[r2SCAN+rVV10] hydroxyl-covered wurtzite ZnO(0001) (bridging OH coverage 5.6 nm⁻²), tetrakis(dimethylamido)hafnium adsorbed on a full inhibitor layer of (dimethylamino)trimethylsilane (bound by SiMe3(NMe2) + H* → SiC3H9* + C2H7N; 2.8 per nm²), less one molecule per cell,, simulation cell cross-section 1.44 nm² (remark: the polar slab has an unscreened field): shortest distance from the molecule's N to the surface's Zn = 2.02 Å, shortest distance from the molecule's Hf to the surface's O = 2.21 Å, height of the precursor's Hf above the undisturbed layer's top heavy atom = -0.4 Å, net Bader charge of the adsorbed molecule = 0.06 e